an O vacancy with added H near the interface of SiO2 on the polar faces of 4H-SiC, 3.1 Å into the amorphous SiO2 from interface 1, the Si face, (0001), of 4H-SiC against SiO2 by hybrid DFT (HSE06) (remark: one site in one model; its rebonding leaves an atom further out short of a bond; not checked against measurements) => H removal energy referenced to the free atom at E_F = E_v + E_g of 4H-SiC (positive if bound) 1.73 eV
SiH2Cl2 on the CH3O-modified TaSi2(10-12) slab (silicon termination, initial CH3O surface density 7.9 per nm²), cell cross-section 1.53 nm^2 by rev-vdW-DF2 (remark: this method missed its lab check on clean surfaces; the surface itself rearranges; the layer rearranges into a lower form than its reference; an adsorbed state may be short-lived; it may split as it lands; the layer has a lower arrangement that the search missed; the search may have missed a lower arrangement of the layer; may include a further rebuilding of the surface) => chemisorption or physisorption energy (negative if bound) -0.33 eV
amorphous In-Ga-Zn oxide (In:Ga:Zn = 2:1:3), Zn atom (bonded to 4 O at 1.92 to 2.03 Å), defect-free, quenched sample 5 by DFT (r2SCAN) (remark: such values missed their lab check; a learned potential made the glass) => ⁶⁷Zn NQCC (C_Q) 23.6 MHz, EFG tensor asymmetry 0.23
reaction SiH2Cl2* → SiHCl2* + H* on Si-terminated PtSi(011) (axes b < a < c) precovered with 3.8 CH2CHCH2 per nm², cell cross-section 1.58 nm^2 by optB88-vdW//rev-vdW-DF2 (remark: not checked against measurements) => reaction energy for separately adsorbed reactants and products -0.79 eV
F_i near the a-HfO2/a-InGaZnO4 interface, 5.0 Å into the amorphous InGaZnO4 from interface 2, bonded to 1 In + 1 Zn at charge -1 by DFT (r2SCAN) (remark: one site in one model; shallow levels aren't counted) => q for E_VBM ≤ E_F ≤ E_CBM in a-InGaZnO4 -1 e
MoSi2 [I4/mmm, tetragonal], site-exchange disorder, long-range order parameter S = 0.76 (S = 1 fully ordered, S = 0 fully random), ferromagnetic starting moments by r2SCAN on PBEsol geometries (remark: run without spin, though such a defect may be magnetic; this functional tends to overestimate metals' moments; relaxed without spin) => Fermi-level DOS per atom 0.26 states/(eV atom), energy per atom relative to the perfect crystal 0.310 eV/atom
O vacancy with 2 N replacing 2 neighboring O near the a-SiO2/a-InGaZnO4 interface (model 2), 3.2 Å deep in a-InGaZnO4, measured from interface 1 by DFT (r2SCAN) (remark: one site in one model; shallow levels aren't counted; involves a charge at which two N have bonded as N2 or its anion; the defect moves or rebonds away from this site) => q for E_VBM ≤ E_F ≤ E_CBM in a-InGaZnO4 6 e
PtOCp adsorbed on Pt(111) by RPBE//rev-vdW-DF2 (remark: the same calculation in rev-vdW-DF2 missed its lab check; an adsorbate's ring lies on the surface, and has nearly left its metal) => formation energy taking Pt(s), CH4(g), H2O(g) and H2(g) as the reference states 8.66 eV
rutile GeO2 [P42/mnm, tetragonal], vacancy-aluminum pair (V(O)–Al(Ge)), charge 0, spin 1/2, about C2v symmetry, nucleus: Al with 5 O at 1.77 to 1.86 Å, part of the defect, 3.72 Å from the atom with the most spin by hybrid DFT (HSE06) (remark: this charge is never the stable one; the isotropic part lacks core polarization) => ²⁷Al principal hyperfine constant A_ii (smallest in magnitude) 1.94 MHz, principal ²⁷Al hyperfine coupling of second-largest magnitude 2.10 MHz, ²⁷Al principal hyperfine constant A_ii (largest in magnitude) 5.84 MHz
C [Fd-3m, cubic], carbon-tin pair (C(i)–Sn(C)), most stable geometry for each charge state by DFT (r2SCAN) (remark: depends on the cell's size; the spin is unsure) => defect relaxation volume for q = 0 27.4 Å3, min. slope of formation energy vs. (001) biaxial tensile strain across orientational variants of the defect, charge 0 -1573 meV/%, biaxial strain coefficient of the defect formation energy ((001) plane, tensile positive), highest value over all orientations, charge state 0 -988 meV/%, lowest slope of formation energy vs. tensile strain among defect orientations, uniaxial stress along [110], charge 0 -852 meV/%, maximum ∂E_form/∂ε over orientations, uniaxial tension along [110] with lateral relaxation, charge state 0 -453 meV/%
S diffusion toward the bulk at the (100) face of Ni in its ferromagnetic state, S at 1.8 atoms/nm², initial state the most stable surface site, final state the most stable site 2.15–4.3 Å beneath the surface by BEEF-vdW on rescaled rev-vdW-DF2 geometries (remark: not checked against measurements; the saddle leads to a state with a displaced host atom) => overall ΔE‡ (no ZPE correction) 3.98 eV
o-HfO2 [Pca21, orthorhombic], strontium-carbon pair (Sr(Hf)–C(O)), most stable geometry for each charge state by DFT (r2SCAN) (remark: the supercell may bias an open shell's anisotropy; not checked against measurements) => strain derivative of the defect formation energy, dE_f/dε, for biaxial tension in the (001) plane, q = +1, E_F at the VBM -224 meV/%, ∂E_form/∂ε for [100] uniaxial loading with free lateral relaxation, tensile strain positive, charge +1, Fermi energy at the VBM -115 meV/%